First-principles data

FeCl₂ bulk (space group C2/m), etch reaction FeCl2(s) + Hacac(g) → FeCl(acac)(g) + HCl(g) by r2SCAN+rVV10 → energy of the overall reaction per atom removed 1.77 eV
OH-terminated α-cristobalite SiO₂(101), 4.9 single SiOH/nm², reaction O-Ru(EtCp)* + O3 → O-Ru(EtCpO3)* (oxidant's insertion; following O-H* + Ru(EtCp)(dmpd) → O-Ru(EtCp)* + Hdmpd; the grafted Ru is bonded to one O and one OH of the surface; dmpd = 2,4-dimethylpentadienyl), 1.63 nm² cell by r2SCAN+rVV10 (remark: not checked against measurements; a spin crossing wasn't calculated; its electronic state is in doubt; one determinant describes ozone poorly; the surface has already gained unpaired spins) → activation energy from the adsorbed state 0.77 eV, max(Ej − Ei) over all states i and later states j of the reaction path 0.77 eV
hydroxylated α-Al2O3(0001), with 15.3 bridging OH per nm², band of the antisymmetric deformation of CH3 bonded to Si (6 modes per cell) at the reacting site after the step O-H* + SiMe3Cl → O-SiMe3* + HCl, 1.4 nm² cell by DFT (PBEsol) (remark: not checked against measurements; the product may have lower forms; rough, from few k-points) → IIR per cell (in-plane, x + y) 5.9 km/mol
OH-terminated amorphous InGaZnO₄ (restructured, HF uptake of 6.9 molecules nm⁻²), 1.16 nm² cell by r2SCAN+rVV10 (remark: a rebuilt layer, which a real surface needn't reach; one patch of a glass that a learned potential made) → E_vac(modified) − E_vac(unmodified), each relative to the potential deep in the slab 0.47 eV
HfZrO₄ (hafnium zirconate) (space group Pc), hafnium–oxygen divacancy, polar orthorhombic phase, Hf and Zr in alternate (001) planes, charge -3, spin 1/2, on the O site with 2 Hf and 1 Zr at a mean 2.11 Å, about C1 symmetry, nucleus: O with 2 Hf at 2.11 to 2.24 Å and 2 Zr at 2.13 to 2.28 Å, 2.28 Å from the atom with the most spin by hybrid DFT (HSE06) → ¹⁷O A-tensor eigenvalue of smallest magnitude -15.0 MHz, ¹⁷O A-tensor eigenvalue of intermediate magnitude -15.1 MHz, ¹⁷O HFC principal value Aii (greatest in magnitude) -19.8 MHz, core-polarisation term of the isotropic ¹⁷O HFCC 0.80 MHz
gaseous 1-dimethylamino-2-methyl-2-propanol (Hdmamp), C atom (bonded to 3 H and N; one of 2 alike), isolated molecule by PBEsol ΔSCF on r2SCAN+rVV10 geometries → carbon 1s ionisation energy referred to the vacuum level and calibrated against one measured line 291.38 eV, C 1s binding energy shift relative to C bonded to 4 H in gas-phase CH₄ 0.54 eV
complexation reaction [Ba(H₂O)₉]²⁺ + F⁻ → [BaF(H₂O)₇]⁺ + 2 H₂O in water by PBE0-D3(BJ)/SMD//B3LYP-D4 with 12 explicit outer waters (remark: the same calculation in ωB97M-V/SMD missed its lab check; the method's mean absolute error on like measurements is 2.2 log units) → log10 of the complex formation constant at 25 °C 1.3
isolated Ru adatom at the B-type step of Ru(0001), triangular microfacet, with every third step-edge site occupied by Sn by DFT (PBEsol) (remark: functionals disagree on its spin; the added element's arrangement is assumed) → distance to the closest Ru atom at the foot of the step 2.46 Å, atoms-in-molecules (Bader) charge at the step foot -0.06 e, absolute Hirshfeld spin magnetic moment at the base of the step 0.00 μ_B